When Al₅Ni₂Ta(100) surface [I4/mmm, #139] (9.8 Å film) is calculated with DFT-PBEsol, the WF is 4.51 eV.
When WMo2STe3Se2 [Cm] is calculated with hybrid DFT (HSE06) (remark: doubtful: it includes the strain energy of another functional's geometry), the excess enthalpy over a mechanical mixture of Cm WMo₂SSe₅ and Cm WMo₂STe₅ is 3.683 meV per atom.